Calculated properties

- cubic Rh3In3Ge4 (Im-3m), (111) facet: DFT (r2SCAN) γ_surf 0.94 J/m²
- Cu4Zn3Sn (Im-3m), (411) surface: DFT (r2SCAN) γ_surf 0.89 J/m²
- orthorhombic Sr2CaGa8 (Immm), (110) facet: DFT (r2SCAN) γ_surf 0.91 J/m²
- trigonal AuSi2P3 (P3m1), (11-20) facet: DFT (r2SCAN) γ_surf 0.56 J/m²
- monoclinic TbInF4 (Cm), (010) facet: DFT (r2SCAN) γ_surf 0.33 J/m²
- cubic Sr4Ga10Sn13 (I-43m), (321) facet: DFT (PBEsol) (remark: perhaps lowered by a distortion) γ_surf 0.56 J/m²
- tetragonal NaBiSe2 (I4_1/amd), (102) facet: r2SCAN+rVV10 γ_surf 0.43 J/m²
- rhombohedral BiAlSe2 (R-3m), (01-18) facet: r2SCAN+rVV10 γ_surf 0.46 J/m²
- tetragonal FeGa3 (iron trigallide) (P4_2/mnm), (111) facet, spin polarization neglected: DFT (r2SCAN) (remark: may be polar) γ_surf 1.40 J/m²
- orthorhombic Y3SbTe2 (Immm), (103) facet: r2SCAN+rVV10 γ_surf 0.63 J/m²
- tetragonal SrCu2Ga8 (I4/mmm), (101) facet: DFT (r2SCAN) γ_surf 0.87 J/m²
- orthorhombic Pd2Ga (Pnma), (112) facet: DFT (r2SCAN) γ_surf 1.50 J/m²